Simulation summary

## GeTiO3 [Pm-3m]
DFT-PBEsol results
median optical transition energy E_med: 4.487 eV
Poisson's ratio νH in the Hill approximation: 0.306
polycrystalline longitudinal sound velocity: 8.000 km s⁻¹
S-wave velocity of the polycrystalline material: 4.231 km s⁻¹
ΘD (elastic): 626.8 K

## Sc2AlNbO7 [Cm]
DFT-PBEsol results
median optical transition energy E_med: 7.829 eV

## Zn2Cd6S7Se [P3m1]
DFT-r2SCAN results
median optical transition energy E_med: 6.178 eV

## TiZr3S6Se2 [R-3m]
DFT-HSE06 results
median optical transition energy E_med: 3.723 eV

## SrBi2O6 [P-31m], +3% uniaxial strain along [11-20], other dimensions held
mBJ results
median optical transition energy E_med: 7.531 eV

## ordered Cd0.25Mg0.75S [Pmm2]
HLE17 results
median optical transition energy E_med: 7.932 eV

## Cs2GeClBr3 [Immm]
DFT-r2SCAN results
median optical transition energy E_med: 5.812 eV

## Na2TaVS4 [P-6]
r2SCANh results
median optical transition energy E_med: 3.792 eV

## B8 barium oxide, under biaxial strain of -0.8% in the (11-20) plane
TASK results
median optical transition energy E_med: 9.728 eV

## BaHfSe3 [Amm2]
DFT-PBEsol results
median optical transition energy E_med: 2.954 eV

## AuAlSnSe4 [I-4]
EV93 results
median optical transition energy E_med: 4.475 eV

## BaGeAs2O8 [C2/m], under biaxial strain of +0.8% in the (001) plane
DFT-PBEsol results
median optical transition energy E_med: 9.406 eV
elastic strain energy: 0.750 meV atom⁻¹
mean in-plane normal stress in the tension-positive convention: 1.379 GPa

## Ba2CuInO3S [P4/nmm], +3% shear strain between [110] and [001]
DFT-r2SCAN results
median optical transition energy E_med: 6.786 eV
shear stress τ: 1.355 GPa

## Zn2LiGaSe4 [Amm2]
DFT-PBEsol results
median optical transition energy E_med: 4.890 eV

## antimony sulfobromide [P3m1]
r2SCAN+D3(BJ) results
median optical transition energy E_med: 4.140 eV

## stannite Cu2ZnGeS4 [I-42m], +1.5% shear strain between [001] and [100]
DFT-PBEsol results
median optical transition energy E_med: 4.256 eV
elastic strain energy: 0.646 meV atom⁻¹
shear stress τ: 0.752 GPa